Fe3C (Pnma, No. 62), -2.4% biaxial strain in (001), no Poisson relaxation / GGA-PBEsol / calculated band gap 0.00 eV [experiment: unstrained Fe3C (Pnma): band gap = 0 eV (a metal, no gap)]